Calculated properties

## LuOsB2 [Pnma, No. 62], r²SCAN geometry, b < a < c setting
LAK + Boltzmann transport with a constant relaxation time results
remark: the same calculation in r2SCAN missed its lab check on Hall coefficients for a constant mean free path; a component's sign depends on the scattering that is assumed
ordinary Hall coefficient R_0 at 295 K in a weak field parallel to a (negative for electron-like carriers): -23.0 ×10⁻¹⁰ m³/C
ordinary Hall coefficient R_0 at 295 K in a weak field parallel to b (negative for electron-like carriers): 1.70 ×10⁻¹⁰ m³/C
ordinary Hall coefficient R_0 in the low-field limit (T = 295 K, H ∥ c, negative for electrons): -0.972 ×10⁻¹⁰ m³/C
orientationally averaged weak-field ordinary Hall coefficient at 295 K: -7.44 ×10⁻¹⁰ m³/C

## ScGe2 [Cmcm, No. 63], r2SCAN cell and atomic positions, with b > a > c
r2SCAN + SOC + Boltzmann transport with a constant relaxation time results
remark: the same calculation in r2SCAN missed its lab check on Hall coefficients for a constant mean free path; a component's sign depends on the scattering that is assumed; so anisotropic that a polycrystal's value can lie far from the mean
ordinary Hall coefficient R_0 at 295 K in a weak field parallel to a (negative for electron-like carriers): 0.139 ×10⁻¹⁰ m³/C
ordinary Hall coefficient R_0 at 295 K in a weak field parallel to b (negative for electron-like carriers): -0.368 ×10⁻¹⁰ m³/C
ordinary Hall coefficient R_0 in the low-field limit (T = 295 K, H ∥ c, negative for electrons): 1.36 ×10⁻¹⁰ m³/C
orientationally averaged weak-field ordinary Hall coefficient at 295 K: 0.377 ×10⁻¹⁰ m³/C

## beta-TiCu4, r²SCAN geometry, b < a < c setting
HSE06 + Boltzmann transport with a constant relaxation time results
remark: the same calculation in r2SCAN missed its lab check on Hall coefficients for a constant mean free path; a component's sign depends on the scattering that is assumed
ordinary Hall coefficient R_0 at 295 K in a weak field parallel to a (negative for electron-like carriers): -4.93 ×10⁻¹⁰ m³/C
ordinary Hall coefficient R_0 at 295 K in a weak field parallel to b (negative for electron-like carriers): -0.517 ×10⁻¹⁰ m³/C
ordinary Hall coefficient R_0 in the low-field limit (T = 295 K, H ∥ c, negative for electrons): -2.67 ×10⁻¹⁰ m³/C
orientationally averaged weak-field ordinary Hall coefficient at 295 K: -2.71 ×10⁻¹⁰ m³/C

## Y2Ni2In [P4/mbm, No. 127], DFT-r2SCAN optimised crystal structure
r2SCAN + Boltzmann transport with a constant mean free path results
remark: this method missed its lab check; a component's sign depends on the scattering that is assumed; the bands' parts of the mean Hall coefficient nearly cancel, so unequal scattering could change even its sign
ordinary Hall coefficient R_0 at 295 K in a weak field parallel to a (negative for electron-like carriers): 0.698 ×10⁻¹⁰ m³/C
ordinary Hall coefficient R_0 in the low-field limit (T = 295 K, H ∥ c, negative for electrons): -3.30 ×10⁻¹⁰ m³/C
orientationally averaged weak-field ordinary Hall coefficient at 295 K: -0.634 ×10⁻¹⁰ m³/C

## LuZnSn2 [P4/nmm, No. 129], DFT-r2SCAN optimised crystal structure
HSE06 + Boltzmann transport with a constant relaxation time results
remark: the same calculation in r2SCAN missed its lab check on Hall coefficients for a constant mean free path
ordinary Hall coefficient R_0 at 295 K in a weak field parallel to a (negative for electron-like carriers): 0.402 ×10⁻¹⁰ m³/C
ordinary Hall coefficient R_0 in the low-field limit (T = 295 K, H ∥ c, negative for electrons): 0.794 ×10⁻¹⁰ m³/C
orientationally averaged weak-field ordinary Hall coefficient at 295 K: 0.533 ×10⁻¹⁰ m³/C

## YNiGa2 [Cmcm, No. 63], r2SCAN cell and atomic positions, with b > c > a
r2SCAN + Boltzmann transport with a constant relaxation time results
remark: this method missed its lab check on Hall coefficients for a constant mean free path; so anisotropic that a polycrystal's value can lie far from the mean
ordinary Hall coefficient R_0 at 295 K in a weak field parallel to a (negative for electron-like carriers): 0.768 ×10⁻¹⁰ m³/C
ordinary Hall coefficient R_0 at 295 K in a weak field parallel to b (negative for electron-like carriers): 2.83 ×10⁻¹⁰ m³/C
ordinary Hall coefficient R_0 in the low-field limit (T = 295 K, H ∥ c, negative for electrons): 3.77 ×10⁻¹⁰ m³/C
orientationally averaged weak-field ordinary Hall coefficient at 295 K: 2.46 ×10⁻¹⁰ m³/C

## LuAgPb [P-62m, No. 189], DFT-r2SCAN optimised crystal structure
PBEsol + Boltzmann transport with a constant mean free path results
remark: the same calculation in r2SCAN missed its lab check; so anisotropic that a polycrystal's value can lie far from the mean
ordinary Hall coefficient R_0 at 295 K in a weak field parallel to a (negative for electron-like carriers): -18.2 ×10⁻¹⁰ m³/C
ordinary Hall coefficient R_0 in the low-field limit (T = 295 K, H ∥ c, negative for electrons): 79.5 ×10⁻¹⁰ m³/C
orientationally averaged weak-field ordinary Hall coefficient at 295 K: 14.4 ×10⁻¹⁰ m³/C

## ScCuSi [Pnma, No. 62], r²SCAN geometry, b < a < c setting
LAK + Boltzmann transport with a constant relaxation time results
remark: the same calculation in r2SCAN missed its lab check on Hall coefficients for a constant mean free path
ordinary Hall coefficient R_0 at 295 K in a weak field parallel to a (negative for electron-like carriers): 9.70 ×10⁻¹⁰ m³/C
ordinary Hall coefficient R_0 at 295 K in a weak field parallel to b (negative for electron-like carriers): -1.74 ×10⁻¹⁰ m³/C
ordinary Hall coefficient R_0 in the low-field limit (T = 295 K, H ∥ c, negative for electrons): 18.1 ×10⁻¹⁰ m³/C
orientationally averaged weak-field ordinary Hall coefficient at 295 K: 8.69 ×10⁻¹⁰ m³/C

## BaCuAs [P63/mmc, No. 194], DFT-r2SCAN optimised crystal structure
r2SCAN + Boltzmann transport with a constant relaxation time results
remark: this method missed its lab check on Hall coefficients for a constant mean free path; without dispersion, so weakly bound layers or chains may lie too far apart; its Fermi surface is small, so slight doping could change this greatly; it has a gap, or nearly one, in some functional, so may be no metal; the mean Hall coefficient's sign depends on the scattering that is assumed; so anisotropic that a polycrystal's value can lie far from the mean
ordinary Hall coefficient R_0 at 295 K in a weak field parallel to a (negative for electron-like carriers): -24.3 ×10⁻¹⁰ m³/C
ordinary Hall coefficient R_0 in the low-field limit (T = 295 K, H ∥ c, negative for electrons): 445 ×10⁻¹⁰ m³/C
orientationally averaged weak-field ordinary Hall coefficient at 295 K: 132 ×10⁻¹⁰ m³/C

## Lu5Au2Te2 [Cmce, No. 64], r²SCAN geometry, b < c < a setting
r2SCAN + SOC + Boltzmann transport with a constant mean free path results
remark: the same calculation in r2SCAN missed its lab check; without dispersion, so weakly bound layers or chains may lie too far apart; so anisotropic that a polycrystal's value can lie far from the mean
ordinary Hall coefficient R_0 at 295 K in a weak field parallel to a (negative for electron-like carriers): 3.82 ×10⁻¹⁰ m³/C
ordinary Hall coefficient R_0 at 295 K in a weak field parallel to b (negative for electron-like carriers): -21.9 ×10⁻¹⁰ m³/C
ordinary Hall coefficient R_0 in the low-field limit (T = 295 K, H ∥ c, negative for electrons): 3.09 ×10⁻¹⁰ m³/C
orientationally averaged weak-field ordinary Hall coefficient at 295 K: -4.98 ×10⁻¹⁰ m³/C

## Li2CuAs [P63/mmc], r2SCAN structure
r2SCAN + Boltzmann transport with a constant relaxation time results
remark: this method missed its lab check on Hall coefficients for a constant mean free path; so anisotropic that a polycrystal's value can lie far from the mean
ordinary Hall coefficient R_0 at 295 K in a weak field parallel to a (negative for electron-like carriers): -47.5 ×10⁻¹⁰ m³/C
ordinary Hall coefficient R_0 in the low-field limit (T = 295 K, H ∥ c, negative for electrons): 23.4 ×10⁻¹⁰ m³/C
orientationally averaged weak-field ordinary Hall coefficient at 295 K: -23.9 ×10⁻¹⁰ m³/C

## Hf2Pd2In [P4/mbm, No. 127], DFT-r2SCAN optimised crystal structure
PBEsol + Boltzmann transport with a constant mean free path results
remark: the same calculation in r2SCAN missed its lab check; so anisotropic that a polycrystal's value can lie far from the mean
ordinary Hall coefficient R_0 at 295 K in a weak field parallel to a (negative for electron-like carriers): 0.420 ×10⁻¹⁰ m³/C
ordinary Hall coefficient R_0 in the low-field limit (T = 295 K, H ∥ c, negative for electrons): 4.93 ×10⁻¹⁰ m³/C
orientationally averaged weak-field ordinary Hall coefficient at 295 K: 1.92 ×10⁻¹⁰ m³/C

## LuSn2 [Cmcm, No. 63], r2SCAN cell and atomic positions, with b > a > c
r2SCAN + Boltzmann transport with a constant relaxation time results
remark: this method missed its lab check on Hall coefficients for a constant mean free path; the mean Hall coefficient's sign depends on the scattering that is assumed
ordinary Hall coefficient R_0 at 295 K in a weak field parallel to a (negative for electron-like carriers): -0.919 ×10⁻¹⁰ m³/C
ordinary Hall coefficient R_0 at 295 K in a weak field parallel to b (negative for electron-like carriers): -1.12 ×10⁻¹⁰ m³/C
ordinary Hall coefficient R_0 in the low-field limit (T = 295 K, H ∥ c, negative for electrons): -1.62 ×10⁻¹⁰ m³/C
orientationally averaged weak-field ordinary Hall coefficient at 295 K: -1.22 ×10⁻¹⁰ m³/C

## CaPdPb [Pnma, No. 62], r²SCAN geometry, b < a < c setting
r2SCAN + SOC + Boltzmann transport with a constant relaxation time results
remark: the same calculation in r2SCAN missed its lab check on Hall coefficients for a constant mean free path
ordinary Hall coefficient R_0 at 295 K in a weak field parallel to a (negative for electron-like carriers): 3.73 ×10⁻¹⁰ m³/C
ordinary Hall coefficient R_0 at 295 K in a weak field parallel to b (negative for electron-like carriers): -4.84 ×10⁻¹⁰ m³/C
ordinary Hall coefficient R_0 in the low-field limit (T = 295 K, H ∥ c, negative for electrons): -4.96 ×10⁻¹⁰ m³/C
orientationally averaged weak-field ordinary Hall coefficient at 295 K: -2.02 ×10⁻¹⁰ m³/C

## Ta3Be2 [P4/mbm], r2SCAN structure
HSE06 + Boltzmann transport with a constant relaxation time results
remark: the same calculation in r2SCAN missed its lab check on Hall coefficients for a constant mean free path
ordinary Hall coefficient R_0 at 295 K in a weak field parallel to a (negative for electron-like carriers): 0.308 ×10⁻¹⁰ m³/C
ordinary Hall coefficient R_0 in the low-field limit (T = 295 K, H ∥ c, negative for electrons): 1.85 ×10⁻¹⁰ m³/C
orientationally averaged weak-field ordinary Hall coefficient at 295 K: 0.823 ×10⁻¹⁰ m³/C

## Y2CoGa8 [P4/mmm, No. 123], DFT-r2SCAN optimised crystal structure
r2SCAN + Boltzmann transport with a constant mean free path results
remark: this method missed its lab check; so anisotropic that a polycrystal's value can lie far from the mean
ordinary Hall coefficient R_0 at 295 K in a weak field parallel to a (negative for electron-like carriers): -2.64 ×10⁻¹⁰ m³/C
ordinary Hall coefficient R_0 in the low-field limit (T = 295 K, H ∥ c, negative for electrons): -3.06 ×10⁻¹⁰ m³/C
orientationally averaged weak-field ordinary Hall coefficient at 295 K: -2.78 ×10⁻¹⁰ m³/C